Calculated properties

With r2SCAN, we obtain for SrCu2Al2 (I4/mmm) (elements: metals) an energy of the cheapest swap of two unlike atoms of 0.58 eV.
With r2SCAN, we obtain for L10 MnGa (P4/mmm) (elements: metals) an energy of the cheapest swap of two unlike atoms of 1.05 eV.
With r2SCAN, we obtain for IrAl (P2₁3) (elements: metals) an energy of the cheapest swap of two unlike atoms of 2.08 eV.
With r2SCAN+rVV10, we obtain for KNbTe₂ (P2₁/m) an energy of the cheapest swap of two unlike atoms of 2.35 eV.
With r2SCAN+rVV10, we obtain for Cs₂InIrTe₂Se₂ (R3̄m) (elements: metals) an energy of the cheapest swap of two unlike atoms of 2.58 eV.
With r2SCAN, we obtain for Li₄ZnN₂ (R3̄m) (elements: metals) an energy of the cheapest swap of two unlike atoms of 1.07 eV.
Calculations on RaHfS₃ (I4/mcm) with r2SCAN+rVV10 yield an energy of the cheapest swap of two unlike atoms of 5.67 eV.
Calculations on Mn₃Fe₃Si₂P (P6̄2m) (elements: metals) with r2SCAN yield an energy of the cheapest swap of two unlike atoms of 0.52 eV.
With r2SCAN, we obtain for FeCo4Al (C2/m) an energy of the cheapest swap of two unlike atoms of -0.05 eV.
Calculations on L12 YAl₃ (elements: metals) with LDA yield an energy of the cheapest swap of two unlike atoms of 3.41 eV.
With r2SCAN+rVV10, we obtain for AuCrS₂ (R3̄m) (elements: metals) an energy of the cheapest swap of two unlike atoms of 3.89 eV.
With r2SCAN+rVV10, we obtain for Ba₄TiBi₄ (P4̄3n) (elements: metals) an energy of the cheapest swap of two unlike atoms of 3.58 eV.